formula	symmetry	system	method	energy to give off solid Te [eV per Te atom]	mass that the first step gives off as Te [%]
Bi4SnTe7	P-3m1	species: Te	r²SCAN+rVV10	0.43	10.4